{"formula": "amorphous Al2O3 with 7.2 OH per nm²", "case": "surface Al atom (bonded to 5 O, and to O of the adsorbate; 1.9 Å below the adsorbate-free surface's top heavy atom) beside intact adsorbed HCOOH, coverage 0.90 per nm²", "xc": "r²SCAN on r²SCAN+rVV10 geometries", "remark": "one small patch, and a learned potential made the glass; the surface is metastable, as it has a lower form; at best metastable, as a reacted form is lower", "Bader charge of Al (ground state) [e]": 2.52, "Bader charge of Al (with the core hole, counting its charge) [e]": 2.97}